With HSE06, we obtain for ZrTiSe3Te [Cm] (-3% biaxial strain in the (100) plane, other dimensions held) a calculated band gap of 0.00 eV.
With vdW-DF-cx, we obtain for Ag2 Al4 Ir1 Pt1 [P4mm] a calculated band gap of 0.00 eV.